Calculated properties

Formula; Symmetry; Case; Method; Remark; Result
Y2RuIr3Si4; P-4m2; -; HSE06; -; N(E) within ~0.4 eV of EF 0.379 states/eV per atom
KHS; Cmcm; -; HSE06; -; average volume per atom 23.3 Å3/atom
Mn₂Co₃Ni₃; No. 99; neutral N interstitial, 32-atom cell; r2SCAN; -; largest atomic shift in the host crystal 0.120 Å
VCr₃; No. 63; neutral C interstitial, 32-atom cell; LDA; -; N(E) within ~0.4 eV of EF 0.666 states/eV per atom
KAg2SbSe4; I-42m; neutral Se vacancy, 32-atom cell, from the pure elements; PET-OMAD-S (machine-learned potential); -; defect formation energy 0.44 eV
In₆GaN₇; No. 148; -; GFN1-xTB (tight binding); -; bulk modulus B0 122 GPa
Hf₄CuZn(110) surface; No. 123; 6.7 Å film; PBEsol; -; work function 4.14 eV
Pd₃Cu₂; No. 12; -; HSE06; doubtful: the k-mesh, or the interpolation on it, may be too coarse; N(E) within ~0.4 eV of EF 0.597 states/eV per atom
Mg6ZnIn2; P-62m; -; HSE06; -; N(E) within ~0.4 eV of EF 0.344 states/eV per atom
K₂FeGeTe₄; No. 121; neutral Fe monovacancy, 32-atom cell; sX-LDA; -; "cell spin magnetic moment 14 μB; largest atomic spin magnetic moment 4.326 μB"
WRh₆Sn; No. 123; -; r2SCAN; -; "a-axis lattice constant 3.872 Å; cell length c 7.783 Å"
Ba₂MgF₆; -; film with its surfaces parallel to the (100) planes, about 8 Å thick (on the ordered crystal's own axes); HSE06; -; ionisation energy 8.71 eV